compound & theory & remark & refractive index at 1550 nm \\
\hline
amorphous Sb27Ge5Te56S12 & r²SCAN with HSE06's shift & a learned potential made the glass & 4.561 \\
amorphous Ge15Sb10Te75 & r²SCAN with HSE06's shift & a learned potential made the glass & 4.806 \\
glassy Sb8Te82Se10 (at.%) & r²SCAN with HSE06's shift & a learned potential made the glass & 4.848 \\
glassy Ge34Te50S16 (at.%) & r²SCAN with HSE06's shift & a learned potential made the glass & 4.068 \\
glassy Sn14Ge24Te62 (at.%) & r²SCAN with HSE06's shift & a learned potential made the glass & 4.647 \\
glassy Ge46Sb16Se38 (at.%) & r²SCAN with HSE06's shift & a learned potential made the glass & 4.104 \\
glassy As17Te30Se53 (at.%) & r²SCAN with HSE06's shift & a learned potential made the glass & 3.522 \\
glassy Ge15Sb17Te68 (at.%) & r²SCAN with HSE06's shift & a learned potential made the glass & 4.780 \\
amorphous Ge23In9Sb5Se63 & r²SCAN with HSE06's shift & a learned potential made the glass & 2.682 \\
glassy Ge16Sb24Se60 (at.%) & r²SCAN with HSE06's shift & a learned potential made the glass & 3.030 \\
glassy In18Te70Se12 (at.%) & r²SCAN with HSE06's shift & a learned potential made the glass & 4.468 \\
amorphous Ge26Se40S34 & r²SCAN with HSE06's shift & a learned potential made the glass & 2.299 \\
glassy Ge27Te17Se56 (at.%) & r²SCAN with HSE06's shift & a learned potential made the glass & 2.688 \\
glassy Ge38As28Se34 (at.%) & r²SCAN with HSE06's shift & a learned potential made the glass & 3.793 \\
glassy As7Te20S73 (at.%) & r²SCAN with HSE06's shift & a learned potential made the glass & 2.748 \\
glassy Si21Se21S58 (at.%) & r²SCAN with HSE06's shift & a learned potential made the glass & 1.973 \\
amorphous Ge32As14Se54 & r²SCAN with HSE06's shift & a learned potential made the glass & 2.874 \\
glassy Ge15P6Te79 (at.%) & r²SCAN with HSE06's shift & a learned potential made the glass & 4.388 \\
glassy Ge5Sb58Se9S28 (at.%) & r²SCAN with HSE06's shift & a learned potential made the glass & 4.540 \\
amorphous Ga22Sb6Te72 & r²SCAN with HSE06's shift & a learned potential made the glass & 4.096 \\
glassy As46Te19Se19S16 (at.%) & r²SCAN with HSE06's shift & a learned potential made the glass & 3.121 \\
amorphous Ge39Sb27Se34 & r²SCAN with HSE06's shift & a learned potential made the glass & 4.517 \\
amorphous Sn10Te70Se20 & r²SCAN with HSE06's shift & a learned potential made the glass & 4.764 \\
glassy Ge34As29Se37 (at.%) & r²SCAN with HSE06's shift & a learned potential made the glass & 3.688 \\